formula; case; method; remark; net spin moment [μB per atom]
gamma′-Co3Ti(3 1 1); 5.3 Å film; DFT-r2SCAN; doubtful; 0.92